DFT results

gamma-MgH2 [Pbcn], -0.8% uniaxial strain along [010] | r²SCAN | mean electron mass 0.53 electron masses
Co4Ga [I4/m], -1.2% biaxial strain in the (001) plane | GGA-PBEsol | density of states within about 0.2 eV of the Fermi level 1.332 states/eV per atom | spin polarisation near the Fermi level -64.81 % | largest spin moment on one atom 1.316 μB | magnetocrystalline anisotropy (positive for an easy axis) 0.120 meV/atom | magnetocrystalline anisotropy per volume (positive for an easy axis) 1.791 MJ/m³ | orbital moment of the most magnetic element 0.068 μB
La4Ru4AlGa [C2], +1.2% biaxial strain in the (100) plane | GGA-PBEsol | volume 21 Å³ per atom
Ti2MnAu2CoAl2 [P-4m2] | PET-OMat-S (machine-learned potential) | elastic constant C44 60.78 GPa | Poisson's ratio (Hill average) 0.341 | longitudinal speed of sound in a polycrystal 4.687 km/s | transverse speed of sound in a polycrystal 2.305 km/s | elastic Debye temperature 315.4 K
Al3SbAs2 [P-3m1] | HSEsol | density of states within about 0.2 eV of the Fermi level 0.249 states/eV per atom
B20 CrGe, under 6 GPa pressure | PBEsol+DMFT | largest lasting moment of a d shell in the paramagnet 0.793 μB | largest instantaneous moment of a d shell 2.130 μB | mass enhancement of the quasiparticles 1.816
Ba2Au5Sb2As [P-4m2] | vdW-DF3-opt2 (remark: doubtful) | density of states within about 0.2 eV of the Fermi level 0.287 states/eV per atom
Cs3RbSn4Bi4 [Cm], [001] axis strained uniaxially by -3% | r²SCAN | volume 43 Å³ per atom
eta-TiNi3 [P63/mmc] | LDA | energy of formation -0.5 eV per atom [experimental value: formation enthalpy -140.16 kJ/mol (298 K)]
Cs5CoSeO2 [P4/mmm] | PET-OMat-S (machine-learned potential) | volume 38 Å³ per atom
CdSnP2 chalcopyrite, (001) biaxial strain, ε = -1.5% | HSE | computed smallest direct gap 1.311 eV | energy relative to the unstrained cell 3.433 meV/atom | mean in-plane stress, positive in tension -1.369 GPa [experimental value: unstrained CdSnP2 (I-42d): band gap 1.14 eV]
FePbTeO6 [P312] | r²SCAN | density 6.690 g/cm³ | mean distance to the nearest neighbour 1.966 Å | lattice constant a 5.079 Å | lattice constant c 5.406 Å | mean distance from the Fe site to its 6 nearest neighbours 1.888 Å
LiAl2IO6 [R3] | r²SCAN | mean electron mass 0.75 electron masses
Pd3Cu3Au2 [Cmmm] | WC | volume 14 Å³ per atom
Ta8Co2AlGa [P422], (001) biaxial strain, ε = -3% | HSE | computed band gap 0.0 eV
Eu2MgZnAl6 [C222], (100) biaxial strain, ε = +1.5% | r²SCAN | net moment 1.4 μB per atom